crystal  symmetry  case  functional  remark  result
amorphous In2O3  -  O atom (bonded to 4 In at 2.11 to 2.25 Å), defect-free quenched configuration #6  r2SCAN with semicore states  such values missed their lab check; a learned potential made the glass  C_Q (e²qQ/h) of ¹⁷O 2.12 MHz
otherwise hydrogen-covered germanium (001)-(2×1) surface  -  reaction GeH3C4H9(g) → GeH2C4H9* + H* (dissociative adsorption) at the two atoms of one dimer (bare Ge and bare Ge), surface cell area 2.56 nm²  rev-vdW-DF2//r2SCAN+rVV10  r2SCAN+rVV10 missed its lab check on barriers  transition-state energy relative to the adsorbed state 0.55 eV; transition state energy with respect to the isolated reactants 0.00 eV; reverse activation energy 1.62 eV; E_a,overall (largest energy increase from any state to a later one) 0.55 eV
m-HfO2  -  lead replacing hafnium, charge +1, spin 1/2, about C1 symmetry, nucleus: Hf with 7 O at 2.04 to 2.21 Å, 2.14 Å from the atom with the most spin  HSE06  the isotropic part lacks core polarization  hafnium-177 hyperfine interaction tensor eigenvalue closest to zero -17.3 MHz; principal component of A(¹⁷⁷Hf) with the second-largest magnitude -18.5 MHz; hafnium-177 hyperfine interaction tensor eigenvalue farthest from zero -20.2 MHz
Mg substituting for Al at the Σ3 (111)[1-10] symmetric tilt grain boundary in CsCl-type RhAl  -  one solute atom per 0.61 nm²  PBEsol  not checked against measurements; the fracture surfaces are metastable  Rice-Wang ΔW_sep per solute, most favorable free-surface site on either side of the fracture (< 0 embrittling) -0.53 eV
the aqueous oxidation of the In-P bond of In(OH)2(H2O)-PH2 (a cluster model of InP) by H2O2  -  1 further explicit water, etchant at 1 mol/L, an alternative to the lowest path found, multistep oxidation  ωB97M-V/C-PCM//B3LYP-D4  this method missed its lab check; probably too high, as this functional overestimates saddles with a long O-O bond; the metal has fewer neighbors than in many solids, so may react far more easily than its film; the metal may hold too few waters; ωB97M-V's barriers on metals are below measured ones  Δ‡G at 25 °C (greatest increase from the reactants or any preceding local minimum) 132.5 kJ/mol
Hf(NH2)F* → Hf(NH2)* + F* on Hf/N-terminated HfN(100)  -  -  rev-vdW-DF2  -  TS Hf···F distance (bond cleavage) 3.52 Å; magnitude of the imaginary frequency at the transition state in the rigid-slab approximation 112 cm⁻¹; transition-state net Bader charge of the adsorbate -0.71 e; E_ZPE(TS) − E_ZPE(IS) -0.02 eV
clean Al-adatom AlN(000-1)-(2×2) surface  -  reaction GeH4(g) → GeH3* + H* (dissociative adsorption; GeH3 goes to the Al adatom and H to the N rest atom) at an adatom and the nearest rest atom (bare Al and bare N), surface cell area 1.00 nm²  ωB97M-V//r2SCAN+rVV10  not checked against measurements  E_ads before reaction (negative = bound) -0.64 eV; reaction energy at the most stable site found, from separated reactants to product -2.95 eV
atomic Al adsorbed on Al/Co-terminated CoAl(110) precovered with 5.5 P per nm²  -  0.91 nm² surface supercell  r2SCAN+rVV10//rev-vdW-DF2  the same calculation in rev-vdW-DF2 missed its lab check on clean surfaces; the slab's lower magnetic state isn't used  E_form relative to bulk Al -0.66 eV; coverage-induced change in adsorption energy from the clean surface (positive if weaker) -0.11 eV
reaction SiH3CH3* → CH3* + SiH3* on Si-terminated CoSi2(111) precovered with 5.4 CH3 per nm²  -  1.12 nm² surface supercell  harmonic transition-state theory on r2SCAN+rVV10//rev-vdW-DF2  the same calculation in rev-vdW-DF2 missed its lab check on clean surfaces' barriers; the surface itself rearranges  log10 k_fwd (s⁻¹) at 200 °C -9.0; log10 k_fwd (s⁻¹) at 300 °C -5.5; log10 k_fwd (s⁻¹) at 400 °C -3.1; log10 of the unblocked reaction probability per gas-surface encounter at 300 °C (no blocking by the layer) -18.0
a-InGaZnO4  -  reaction Ga-O + H2O → Ga-OH + H-O of one molecule with one Ga-O bond, transition state (‡), representative 1.84 Å Ga–O bond, Ga with 4 O, departing O with 2 Ga and 1 Zn at 115° and 122° to the bond  r2SCAN+rVV10  a learned potential made the glass; other bonds change too; the attacked bond doesn't fully break; a higher saddle may lie on the way  magnitude of the imaginary frequency with all other glass atoms fixed 614 cm⁻¹; Ga–O distance for the scissile bond (attacked to departing atom) 1.98 Å; distance between the attacked Ga and the O of the molecule 2.26 Å; separation between the incoming molecule's O and the transferred H 1.22 Å; r(leaving O···transferred H) 1.23 Å
a-In–Ga–Zn–O with cation ratio In:Ga:Zn = 2:1:3  -  O atom (bonded to 1 Ga and 3 Zn; to 1 In, 1 Ga and 2 Zn without the defect; 1.94 Å from the defect) at an O vacancy with two H 3.6 and 3.9 Å away (charge +2; as one H on metal and a hydroxyl; the missing O was bonded to 1 In and 3 Zn; the metals nearest to the vacant site are Zn at 1.7 Å, Zn at 2.2 Å, Zn at 2.2 Å, In at 2.5 Å and Zn at 3.0 Å)  r2SCAN  such values missed their lab check; a learned potential made the glass  C_Q (e²qQ/h) of ¹⁷O 2.18 MHz; quadrupolar asymmetry parameter η_Q 0.41
a-In–Ga–Zn–O with cation ratio In:Ga:Zn = 2:3:1  -  H atom (neighbours Ga at 1.62 Å (which has 4 O), In at 2.07 Å (6 O); nearest O at 2.35 and 2.58 Å) at an O vacancy with one H 3.4 Å away (charge 0; as H on metal; the missing O was bonded to 2 In and 2 Ga; the metals nearest to the vacant site are In at 2.2 Å, In at 2.3 Å, Zn at 2.4 Å, In at 2.7 Å and Ga at 3.2 Å)  r2SCAN  a learned potential made the glass; this form is never the stable one in HSE06  s-orbital spin population in the atom's PAW sphere 0.001 electrons
amorphous In-Ga oxide (In:Ga = 1:1)  -  O atom (bonded to 4 In; 2.52 Å from the defect) at an O vacancy holding one H (charge -1; as H on metal; the missing O was bonded to 4 In; nearest metals In at 2.0 Å, In at 2.1 Å, In at 2.3 Å, In at 2.4 Å and In at 3.8 Å)  HSE06 on r2SCAN geometries  such values missed their lab check; a learned potential made the glass; it may ionize in a larger cell; metals trap two of the electrons, and in HSE06 such forms are almost never as stable as charge +1  C_Q (e²qQ/h) of ¹⁷O -3.29 MHz
isolated W adatom on Au(111) under 3% biaxial tensile strain  -  -  transition-state theory on r2SCAN+rVV10  not checked against measurements; the adatom is metastable, as it's lower once it enters or rearranges the surface; the prefactor is assumed, and may be tenfold off; only a scale, as the barrier is under 3 kT  site-exchange rate per path with a top-layer atom, 25 °C 2e+11 s⁻¹; site-exchange rate per path with a top-layer atom, 100 °C 3.5e+11 s⁻¹; site-exchange rate per path with a top-layer atom, 250 °C 6.6e+11 s⁻¹; site-exchange rate per path with a top-layer atom, 400 °C 9.3e+11 s⁻¹
NH2/NH-terminated β-Si3N4(0001) (6.0 NH2 nm⁻², 6.0 NH nm⁻²)  -  band of the antisymmetric deformation of CH3 bonded to C (mixed with the antisymmetric deformation of CH3 bonded to N; 3 modes per cell) at the reacting site before the step N-Hf(NH2)(NEtMe)2* + NH3 → N-Hf(NH2)2(NEtMe)* + HNEtMe (earlier: Hf(NEtMe)4 binds at N-H and loses NEtMe as HNEtMe, then NH3 replaces the grafted group's NEtMe with NH2, releasing HNEtMe), 1.5 nm² supercell  PBEsol  such values missed their lab check in r2SCAN+rVV10  intensity-weighted centroid of the harmonic frequencies 1407 cm⁻¹
clean (10-10) facet of GaN  -  ordered monolayer of the phosphonic acid C12H24F3O3P (R-PO(OH)2 → RPO3H* + H*, R = 12,12,12-trifluorododecyl, H* on a surface anion), molecular coverage 3.04 nm⁻², 1 per periodic cell  rev-vdW-DF2  this kind of calculation missed its lab check; such changes were mostly too negative; protons moved, so the layer isn't quite the equation's product  work function change upon coating (vacuum level shift, no band bending) 1.11 eV
TiN(111) with the next N layer sites fully taken by O and one third of the O capped with H  -  band of the Si-O stretch of O bonded to Si and three Ti (mixed with the symmetric Ti-O stretch of O bonded to Si and three Ti; one mode per cell) at the reacting site after the step O-H* + SiMe3(NMe2) → O-SiMe3* + HNMe2, 0.9 nm² supercell  rev-vdW-DF2  not checked against measurements; an idealized termination; the product may have lower forms  IR intensity per cell from the dynamic dipole normal to the surface 98 km/mol
dangling orbital on arsenic back-bonded to two Ga atoms close to where Al2O3 meets the As-terminated (001) face of GaAs  -  0.7 Å into the GaAs from interface 1, the upper As-terminated (001) face of GaAs against Al2O3, total charge 0, reaction: As-H → bare As + H on a nearby anion  r2SCAN  one path at one site in one model; not checked against measurements  activation barrier in the forward direction 1.53 eV; reverse activation energy 0.26 eV; total-energy change from initial to final state 1.27 eV
M-phase (P21/c) Hf0.5Zr0.5O2 (111) film with 6 layers of metal ions and vacuum on both sides  -  alternating Hf and Zr layers, bare, 2 La and 1 V_O per 49 Å² cell with La substituted for Hf, dopants in the second cation layer  one-shot HSE06 on r2SCAN+rVV10 orbitals and geometries  not checked against measurements  La dissolution energy from hexagonal-phase La2O3, with monoclinic HfO2 as by-product 0.038 eV per La
Rh2Si  Pnma  Co2Si-type structure, axes b < a < c, in shear on (101) along [010], other stresses relaxed  r2SCAN  -  volume strain ε_V under 1.4% applied shear strain 0.0 %; volume strain ε_V under 3.5% applied shear strain 0.1 %; volume strain ε_V under 7% applied shear strain 0.5 %; volume strain ε_V under 10.5% applied shear strain 1.2 %; volume strain ε_V under 12.2% applied shear strain 1.7 %; volume strain ε_V under 14% applied shear strain 2.3 %
rutile TiO2  No. 136  magnesium–aluminum complex (Mg_Ti–Al_Ti), charge 0, spin 1/2, about C1 symmetry, nucleus: Mg with 6 O at 1.99 to 2.29 Å, part of the defect, 2.98 Å from the atom with the most spin  r2SCAN on HSE06 geometries  a lower, rearranged state exists  ²⁵Mg NQCC 8.27 MHz; Voronoi spin population of the atom 0.006 electrons
reaction Ru(C6H6)(tmm)* → Ru(C6H6)* + tmm* on Ru(0001) precovered with 7.5 NH per nm²  -  1.59 nm² cell, tmm: trimethylenemethane  rev-vdW-DF2  this method missed its lab check on clean surfaces' barriers; the layer has a lower arrangement that the search missed; the barrier may be too high, as the path starts above the reactants' lowest state  activation energy from the adsorbed reactant 2.13 eV; transition-state energy referenced to the vapor-phase reactant 1.24 eV
TiSi  Pnma  Cu migration by the vacancy mechanism, on Si's site, paired with a vacancy of Si, axes b < c < a, rich limits set by the pure elements or spontaneous vacancies, ignoring other compounds  r2SCAN  this method missed its lab check; an upper bound; diffusion in real samples may be far faster  activation energy of diffusion with equilibrium vacancies, Ti-rich 4.21 eV; activation energy of diffusion with equilibrium vacancies, Si-rich 5.82 eV
fluorinated tetragonal (rutile) SnO2(110) with surface densities of 4.7 nm⁻² terminal F and 4.7 nm⁻² bridging F  -  etch step *SnF2 + HCl(g) → *SnF2-Cl + H (on 1 O) (HCl splitting its H-Cl bond), initial-state d(Sn–O) = 2.02, 2.02, 2.03, 2.03 Å, d(Sn–F) = 2.08, 2.08 Å, 1.29 nm² surface cell  transition-state theory on RPBE//r2SCAN+rVV10  not checked against measurements; sensitive to the slab's thickness  log10 of the rate of passage through the TS in s⁻¹ per free site from the gas-phase reactant at 1 Torr and 25 °C -28.8; log10 of the rate of passage through the TS in s⁻¹ per free site from the gas-phase reactant at 1 Torr and 250 °C -15.5; log10 of the rate of passage through the TS in s⁻¹ per free site from the gas-phase reactant at 1 Torr and 600 °C -8.4
Si(100)-(2×1), with one H on each dimer atom, after adding 5.1 HF per nm²  -  one impact of a neutral 25 eV Ar atom, normal incidence aimed 1.55 Å from F and 1.44 Å from Si, these being 0.4 Å above and 0.5 Å below the top respectively, slab at 0 K, at F_max on the projectile  RPBE on r2SCAN geometries  not checked against measurements; one trajectory, not a mean  potential energy relative to the slab at rest and the projectile at infinity 4.68 eV
product-side complex on the gas-phase ligand-exchange pathway from Nb(CH3O)5 + Zn(C2H5)2 to Nb(C2H5)(CH3O)4 + Zn(C2H5)(CH3O)  -  singlet spin state  r2SCAN-D4//ωB97X-D3(BJ)  not checked against measurements  relative enthalpy ΔH at 298 K (isolated reactants taken as zero) -63.7 kJ/mol
amorphous oxide of In and Zn in the atomic ratio 1:5  -  O atom (bonded to 4 Zn at 1.92 to 2.11 Å), defect-free quenched configuration #4  r2SCAN with semicore states  such values missed their lab check; a learned potential made the glass  C_Q (e²qQ/h) of ¹⁷O -1.92 MHz
amorphous oxide of In and Zn in the atomic ratio 2:1  -  In atom (with a share of the trapped electrons; neighbours O at 2.10, 2.12 and 2.21 Å; nearest metal In at 2.85 Å; 2.49 Å from the defect) at interstitial H (charge -1; as a hydroxyl; nearest metals Zn at 2.4 Å, In at 2.5 Å, Zn at 2.6 Å, In at 2.8 Å and In at 3.1 Å)  r2SCAN ΔSCF  not checked against measurements; a learned potential made the glass; metals trap two of the electrons, and in HSE06 such forms are almost never as stable as charge +1; includes a lasting rearrangement of the glass; without the cell's charged background, about 0.2 eV higher per unit of positive charge  In 3d XPS binding energy shift vs. the mean over In atoms in the defect-free film 0.02 eV
Zn(OH)(H2O)2-SH in an aqueous medium  -  reactant, before attack at the bond written as a dash  ωB97M-V/SMD//B3LYP-D4  -  WBI of the Zn–S bond to the leaving group 0.38; q_IAO(central Zn) 1.46 e; IAO charge on the leaving S -0.83 e; highest occupied molecular orbital (HOMO) energy -8.790 eV; LUMO energy (may be a diffuse state) 0.650 eV
amorphous oxide of Ga and Zn in the atomic ratio 5:1  -  O atom (bonded to 3 Ga; 3.58 Å from the defect) at interstitial H (charge +1; as a hydroxyl; nearest metals Ga at 2.5 Å, Ga at 2.6 Å, Ga at 3.1 Å, Ga at 3.4 Å and Ga at 3.5 Å)  HSE06 on r2SCAN geometries  such values missed their lab check; a learned potential made the glass  C_Q (e²qQ/h) of ¹⁷O 3.75 MHz
a-In–Ga–Zn–O with cation ratio In:Ga:Zn = 1:2:1  -  O atom (bonded to 1 In and 2 Ga; 2.86 Å from the defect) at interstitial H (charge -1; as a hydroxyl; nearest metals Ga at 2.2 Å, Zn at 2.4 Å, Zn at 2.5 Å, Ga at 2.5 Å and Zn at 2.6 Å)  r2SCAN  such values missed their lab check; a learned potential made the glass; metals trap two of the electrons, and in HSE06 such forms are almost never as stable as charge +1; includes a lasting rearrangement of the glass  C_Q (e²qQ/h) of ¹⁷O 5.67 MHz; quadrupolar asymmetry parameter η_Q 0.32
amorphous oxide of In and Zn in the atomic ratio 1:2  -  O atom (of those within 4 Å) whose 1s level changes most at an O vacancy (charge 0)  LAK on r2SCAN geometries  such values missed their lab check; a learned potential made the glass; some sites may ionize in a larger cell; some sites aren't minima in HSE06; some sites include a lasting rearrangement of the glass  absolute value of C_Q(¹⁷O), averaged over 26 sites 2.72 MHz; ¹⁷O NMR quadrupolar coupling magnitude abs(C_Q), lowest of 26 sites 1.09 MHz; largest absolute ¹⁷O quadrupole coupling constant C_Q among 26 sites 5.22 MHz; ¹⁷O NQCC (C_Q) magnitude scatter (1σ, N = 26 sites) 1.18 MHz; ¹⁷O C_Q magnitude (mean of the 8 sites with 2 In and 2 Zn neighbors) 2.47 MHz; ¹⁷O C_Q magnitude (mean of the 3 sites with 1 In and 2 Zn neighbors) 4.12 MHz